compound	case	theory	remark	result
Sc in place of Hf at the 180° domain wall on (010) in polar orthorhombic (Pca21) Hf0.5Zr0.5O2	with the tetragonal pattern kept and the polar layers in register, cations ordered in planes that alternate along c, charge -1, defect at (0, 0, 0) of the non-polar parent's cell, one defect per 53 Å² of wall, wall moving with oxygen staying in its cation tetrahedron	LDA on r2SCAN+rVV10 geometries	not checked against measurements; uncorrected for its images' field, which can attract the wall; may be far too low, as this method favours a form midway through the step	domain-wall step barrier through the defect, easier direction 0.033 eV; harder-direction activation barrier for a domain-wall step across the defect 0.168 eV
Zr_Hf at the 180° domain wall on (010) in polar orthorhombic Hf₀.₅Zr₀.₅O₂ (space group Pca2_1)	with the tetragonal pattern kept and the polar layers in register, cations ordered in planes that alternate along c, at -2% biaxial strain across the polar axis, charge 0, defect at (0, 0, 0) of the non-polar parent's cell, one defect per 53 Å² of wall, wall moving with oxygen staying in its cation tetrahedron	LDA on r2SCAN+rVV10 geometries	not checked against measurements; may be far too low, as this method favours a form midway through the step	domain-wall step barrier through the defect, easier direction 0.202 eV; harder-direction activation barrier for a domain-wall step across the defect 0.255 eV
Nb_Hf at the 180° domain wall on (100) in polar orthorhombic HfO₂ (space group Pca2_1)	with the tetragonal pattern reversed and the polar layers in register, charge +1, defect at (0, 0, 0) of the non-polar parent's cell, one defect per 51 Å² of wall, wall moving with oxygen crossing the cation plane	LDA on r2SCAN+rVV10 geometries	not checked against measurements; uncorrected for its images' field, which can attract the wall	domain-wall step barrier through the defect, easier direction 0.139 eV; harder-direction activation barrier for a domain-wall step across the defect 0.219 eV; maximum cumulative energy rise as the domain wall passes the defect, easier direction 0.216 eV; E_a for domain-wall motion past the defect (overall, hard direction) 0.219 eV
La in place of Al at the 180° domain wall on (10-10) in wurtzite AlN	the zigzag inversion boundary IDB*, charge 0, one defect per 185 Å² of wall, wall moving held flat	LDA on r2SCAN+rVV10 geometries	not checked against measurements; the path didn't fully converge	domain-wall step barrier through the defect, easier direction 5.725 eV; harder-direction activation barrier for a domain-wall step across the defect 5.863 eV; maximum cumulative energy rise as the domain wall passes the defect, easier direction 5.867 eV; E_a for domain-wall motion past the defect (overall, hard direction) 5.928 eV